Task: estimate the HSE06 result for CrNb₄N₅ (#87) (remark: doubtful: it includes the strain energy of another functional's geometry).
Answer: E_f -1.0 eV atom⁻¹

Q: What does PET-OMAD-S (machine-learned potential) give for AlRhCa₂ (#160)?
A: The E_f is -0.5 eV atom⁻¹.

Q: What does r2SCAN give for Sc4Sb3S (Cmmm)?
A: The E_f is -1.3 eV atom⁻¹.

Q: What does BLYP give for K₃Cs₃H₄F₂ (#5) (remark: doubtful: it includes the strain energy of another functional's geometry)?
A: The E_f is -1.1 eV atom⁻¹.